Computed values

Compound  Symmetry  System  Method  Remark  Result  expt.
Ti3Nb3Al2C4  P-3m1  -  PET-MAD-S 1.6 (machine-learned potential)  -  frequency of the lowest Γ-point optical mode (negative values denote imaginary frequencies) 74.16 cm⁻¹  -
rhombohedral Ba2Mn2O8Sr  R-3m, no. 166  +1.5% biaxial strain in the (0001) plane  HSE06  -  volume 15.4 Å³ per atom  -
Rb2KCl3  P-3m1  -  HLE16  doubtful  directionally averaged hole effective mass (harmonic mean) 3.270 mₑ  -
TiO2(B)  C2/m  +0.5% uniaxial strain along [001]  PBEsol  -  calculated E_g^dir 2.994 eV  unstrained TiO2 (anatase, I41/amd): smallest direct gap 3.5 eV
hexagonal As2LuTa  P63/mmc, no. 194  -  optB88-vdW  -  mean density of states in a window of roughly ±0.2 eV centred on E_F 0.064 states/eV per atom  -
trigonal Al3As2Sb  P3m1, no. 156  -1% biaxial strain in the (0001) plane  PBEsol+D3  -  E_strained − E_unstrained 2.218 meV/atom; half-trace of the in-plane stress tensor (compression negative) -1.454 GPa  -
K2Te  P4/nmm  -  r2SCAN  -  frequency of the lowest Γ-point optical mode (negative values denote imaginary frequencies) 45.76 cm⁻¹  -
1T-TaS2  P-3m1  -  r2SCAN+D3(BJ)  -  mean density of states in a window of roughly ±0.2 eV centred on E_F 0.511 states/eV per atom; average Fermi velocity 5.251 10⁵ m/s  -
monoclinic Au3Ca4CuGa2  Cm, no. 8  -  r2SCAN  -  crystallographic density D_x 7.085 g/cc; average nearest-neighbor distance ⟨d_NN⟩ 2.787 Å; a 7.180 Å; lattice parameter b 8.947 Å; unit cell dimension c 7.200 Å; cell angle beta (conventional cell) 104.7 deg  -
tetragonal P2PbZn  I-42d, no. 122  -  WC  -  frequency of the lowest Γ-point optical mode (negative values denote imaginary frequencies) 53.61 cm⁻¹  -
orthorhombic AlCaGaZn2  Imm2, no. 44  -  PBEsol  without LO-TO splitting  highest-frequency Γ mode without LO–TO splitting 261 cm⁻¹  -
rhombohedral CaNbO3  R3c, no. 161  -  MACE-MPA-0 (machine-learned potential)  -  frequency of the lowest Γ-point optical mode (negative values denote imaginary frequencies) 144.2 cm⁻¹  -
tetragonal BiTi2  I4/mmm, no. 139  +3% biaxial strain in the (100) plane  LDA  -  volume 19.3 Å³ per atom  -
orthorhombic CdMg3S4  Cmmm, no. 65  -  r2SCAN  -  formation energy -1.42 eV atom⁻¹  -
monoclinic Al4AsIn2P3Sb2  C2, no. 5  -  optB88-vdW  doubtful: it includes the strain energy of another functional's geometry  mixing enthalpy with respect to Imm2 InAl2P2Sb and Imm2 InAl2As2Sb -0.019 meV/atom  -
tetragonal MgSe5Zn4  I-4m2, no. 119  -  r2SCAN  -  volume 23.4 Å³ per atom  -
rhombohedral ClNSr2  R-3m, no. 166  on the lattice of Ba2NCl  DD-RSH-CAM  -  calculated VBM–CBM gap 3.05 eV  -
monoclinic Ag4Au4SSe3  Cm, no. 8  -  PBEsol  doubtful: the cell and its end members may not have kept one structure  mixing enthalpy with respect to P21/m AgAuS and P21/m AgAuSe 3.233 meV/atom  -
InGa4N5  Imm2  -  PBEsol  doubtful  static k value 11.6  -
hexagonal BrHOSr  P63mc, no. 186  -  r2SCAN  without LO-TO splitting  highest-frequency Γ mode without LO–TO splitting 3747 cm⁻¹  -
hexagonal Al2AuCuO4  P-6m2, no. 187  -  r2SCAN  -  formation energy -2.18 eV atom⁻¹  -
Ba8Sb3As  Amm2  -  GAM  -  mean density of states in a window of roughly ±0.4 eV centred on E_F 0.620 states/eV per atom  -
RbPSe3  Immm  -  r2SCAN  doubtful  directionally averaged hole effective mass (harmonic mean) 0.840 mₑ  -
tetragonal Ru3Zn  P4/mmm, no. 123  -  PBEsol  -  K_0 256 GPa  -
Mg5S4Se  I4/mmm  -  PBEsol  -  volume 17.9 Å³ per atom  -
trigonal Ag2KNaSe2  P-3m1, no. 164  -  WC  -  calculated E_g^dir 0.220 eV  -
tetragonal CdSTe2Zn2  I-4m2, no. 119  -  PBEsol  -  elastic stiffness constant C13 44.46 GPa; elastic stiffness constant C33 70.79 GPa; elastic stiffness constant C44 26.22 GPa; Poisson's ratio (Hill) 0.329; polycrystalline longitudinal sound velocity 3.830 km s⁻¹; transverse elastic wave velocity in the polycrystal 1.934 km s⁻¹  -
orthorhombic Mo2P4TaW  Pmm2, no. 25  -  PET-MAD-S 1.6 (machine-learned potential)  -  Voigt–Reuss–Hill shear modulus 121.4 GPa; Young's modulus E in the Hill approximation 302.6 GPa; Poisson's ratio (Hill) 0.247; polycrystalline longitudinal sound velocity 6.144 km s⁻¹; transverse elastic wave velocity in the polycrystal 3.563 km s⁻¹; elastic Debye temperature θ_D 479.7 K  -
rhombohedral C5Sn3  R3m, no. 160  -  SevenNet-l3i5 (machine-learned potential)  -  formation energy 1.36 eV atom⁻¹  -
cubic GaMn2Re  Fm-3m, no. 225  -  HSE06  doubtful: the cells may be in different spin or electronic states, so their differences needn't come from the stated change  volume 12.1 Å³ per atom  -
tetragonal Fr2I5MoO  I4mm, no. 107  -  LAK  not the ground state  magnetic moment per atom 0.11 Bohr magnetons per atom  -
MgMoN2  P63/mmc  -  PET-OMat-S (machine-learned potential)  without LO-TO splitting  highest-frequency Γ mode without LO–TO splitting 746 cm⁻¹  -